According to HSE06, Ni3CuIn2 (P3m1) has a calculated band gap Eg of 0.00 eV.

According to r2SCAN, Hf3ZrC2Te2 (P3m1) has a bulk modulus K of 148 GPa.

According to PBEsol, In3Ga2P5 (I-4m2) has a V/N of 23.2 Å³/atom.

At the r2SCAN0 level, C6H18Cr2N12 (R-3) (uniaxially strained by +0.8% along [1-100]) shows a calculated band gap Eg of 6.08 eV.